DFT results

ωB97M-V//ωB97X-D3(BJ) run on gaseous Hf(NMe2)2(OH)2, name: bis(dimethylamido)dihydroxohafnium (remark: not checked against measurements) finished: vertical ionization potential = 7.72 eV, IE_ad = 7.13 eV